{"compound": "Ca₃SnSe₄", "space_group": "Cmmm", "method": "PBEsol", "long-wavelength refractive index n∞ averaged over polarisation directions": 2.767}